{"compound": "α-cristobalite SiO2(101) with 4.9 NH2 per nm²", "system": "reaction N-H* + SiMe3(NMe2) → N-SiMe3* + HNMe2 (SiMe3(NMe2) = (dimethylamino)trimethylsilane), 1.63 nm² cell, gas at 10 Pa", "method": "transition-state theory on ωB97M-V//r2SCAN+rVV10", "remark": "r2SCAN+rVV10 missed its lab check on sticking probabilities; the slab has a lower form; the surface is metastable, as it has a lower form", "log₁₀ of the net reaction rate per surface site (s⁻¹) at 150 °C, side reactions ignored": -11.6, "log₁₀ of the net reaction rate per surface site (s⁻¹) at 250 °C, side reactions ignored": -9.8, "log₁₀ of the net reaction rate per surface site (s⁻¹) at 350 °C, side reactions ignored": -8.7, "log₁₀ of the net reaction rate per surface site (s⁻¹) at 450 °C, side reactions ignored": -7.8}
{"compound": "Rh", "space_group": "Fm-3m", "system": "Br trapped at a vacancy, Br next to 12 Rh, including the vacancy's formation, Br taken from Br2 gas", "method": "RPBE on rescaled r2SCAN geometries", "remark": "not checked against measurements", "E_sol (no ZPE) [eV]": 3.10, "solution energy with zero-point vibrational energy (ZPVE) evaluated at the r2SCAN level [eV]": 3.10}
{"compound": "alpha-Al2O3", "system": "Li_Al center, charge -2, atom: O with 3 Al at 1.79 to 1.87 Å and 1 Li at 1.92 Å, 1.9 Å from the defect", "method": "r2SCAN ΔSCF", "remark": "such values missed their lab check", "binding-energy shift of the O 1s photoemission peak from its position in the defect-free material [eV]": -1.67, "initial-state O 1s binding-energy shift with respect to the pristine crystal [eV]": -1.80, "final-state relaxation contribution to the O 1s BE shift from the perfect-lattice value [eV]": 0.13}
{"compound": "the reaction Ir(acac)(CO)2* + O* → Ir(CH3C(O)CC(CH3)O)(CO)2* + OH* on Ir(111)", "system": "acac: acetylacetonate", "method": "r2SCAN+rVV10//rev-vdW-DF2", "remark": "this method puts whole depositions too far uphill", "reaction energy E_rxn, non-interacting separate adsorbates [eV]": -0.02}